Simulation summary

pristine TiN(100), reaction [C12H28NSi]* + Ru(EtCp)2 → EtCp* + [C12H28NSi]Ru(EtCp)* (Ru(EtCp)2 = bis(ethylcyclopentadienyl)ruthenium) at a full inhibitor layer of (dimethylamino)dimethyl(octyl)silane (bound by SiMe2(nOct)(NMe2) → SiC12H28N* + ½ H2; 1.1 per nm²), 10 Pa gas pressure, 1.78 nm² cell / transition-state theory on optB88-vdW//r2SCAN+rVV10 (remark: not checked against measurements; from a constrained structure, not a true saddle; its electronic state is in doubt; with estimated vibrations) / base-10 logarithm of the unimolecular rate constant from the adsorbed state in s⁻¹ at 250 °C -35.8
bare W(110) surface, tetrakis(dimethylamido)zirconium adsorbed on a full inhibitor layer of aniline (bound by aniline → C6H6N* + ½ H2; 2.7 per nm²), less one molecule per cell,, lateral cell area: 1.48 nm² / transition-state theory on optB88-vdW//r2SCAN+rVV10 (remark: not checked against measurements; its electronic state is in doubt; with estimated vibrations) / activation energy for molecular desorption from the Arrhenius equation at 250 °C 1.02 eV / log10 of the molecular desorption rate constant in s⁻¹ at 150 °C 6.8 / log10 of the molecular desorption rate constant in s⁻¹ at 250 °C 9.2 / log10 of the molecular desorption rate constant in s⁻¹ at 350 °C 10.7
amorphous HfO2 with 6.7 OH per 100 Å² of surface, reaction O-H* + Y(MeCp)3 → O-Y(MeCp)2* + MeCpH (Y(MeCp)3 = tris(methylcyclopentadienyl)yttrium) at a full inhibitor layer of aniline (bound by aniline + OH* → C6H6N* + H2O; 4.2 per nm²), less one molecule per cell,, 10 Pa gas pressure, 1.19 nm² cell / transition-state theory on HSE06-D3(BJ)//r2SCAN+rVV10 (remark: not checked against measurements; a surface atom is drawn up, over an unknown barrier; an unconfirmed saddle; one patch of a glass that a learned potential made; with estimated vibrations) / base-10 logarithm of the unimolecular rate constant from the adsorbed state in s⁻¹ at 250 °C -12.9
amorphous SiO2 dried to 1.4 free OH per nm², with strained Si atoms exposed, reaction [C2H6N]* + Ru(EtCp)2 → EtCp* + [C2H6N]Ru(EtCp) (Ru(EtCp)2 = bis(ethylcyclopentadienyl)ruthenium) at a full inhibitor layer of (dimethylamino)trimethylsilane (bound by SiMe3(NMe2) → SiC3H9* + C2H6N*; 0.7 per nm²), 10 Pa gas pressure, 1.45 nm² cell / transition-state theory on rev-vdW-DF2//r2SCAN+rVV10 (remark: not checked against measurements; a higher saddle may lie on the way; from a constrained structure, not a true saddle; one patch of a glass that a learned potential made; the slab has a lower form; with estimated vibrations) / base-10 logarithm of the unimolecular rate constant from the adsorbed state in s⁻¹ at 250 °C -30.5
bare Mo(110), reaction InCp → In* + C5H5* (InCp = (cyclopentadienyl)indium) at a full inhibitor layer of (dimethylamino)trimethylsilane (bound by SiMe3(NMe2) → SiC5H14N* + ½ H2; 2.0 per nm²), less one molecule per cell,, 1.54 nm² cell, gas at 10 Pa / transition-state theory on r2SCAN+rVV10 (remark: not checked against measurements; with estimated vibrations) / log10 of the site-normalized net reaction rate in s⁻¹ at 150 °C, with competing channels neglected 4.3 / log10 of the site-normalized net reaction rate in s⁻¹ at 250 °C, with competing channels neglected 4.1 / log10 of the site-normalized net reaction rate in s⁻¹ at 350 °C, with competing channels neglected 3.7
bare Ru(0001) surface, reaction AlH3(NMe3) → AlH2(NMe3)* + H* (AlH3(NMe3) = trihydrido(trimethylamine)aluminium) at a full inhibitor layer of butanethiol (bound by BuSH → C4H9S* + ½ H2; 5.7 per nm²), less one molecule per cell,, lateral cell area: 1.57 nm² / r2SCAN+rVV10 (remark: not checked against measurements; from a constrained structure, not a true saddle; other bonds change too; the top may be a constrained point on the way into the layer) / apparent activation energy relative to the separated reactants 0.02 eV / shift of the transition-state energy by the inhibitor, inhibited less uninhibited surface, each at its best site 4.60 eV
bare Cu(111) surface, reaction HfCp(NMe2)3 → Hf(C5H5)(NMe2)2* + NMe2* (HfCp(NMe2)3 = (cyclopentadienyl)tris(dimethylamido)hafnium) at a full inhibitor layer of butanoic acid (bound by nPrCOOH → C4H7O2* + ½ H2; 6.1 per nm²), 10 Pa gas pressure, 1.48 nm² cell / transition-state theory on optB88-vdW//r2SCAN+rVV10 (remark: not checked against measurements; a structure isn't fully relaxed; a surface atom is drawn up, over an unknown barrier; from a constrained structure, not a true saddle; its electronic state is in doubt; the final products' energy is unknown; with estimated vibrations) / log10 of the site-normalized net reaction rate in s⁻¹ at 150 °C, with competing channels neglected -37.9 / log10 of the site-normalized net reaction rate in s⁻¹ at 250 °C, with competing channels neglected -31.7 / log10 of the site-normalized net reaction rate in s⁻¹ at 350 °C, with competing channels neglected -27.5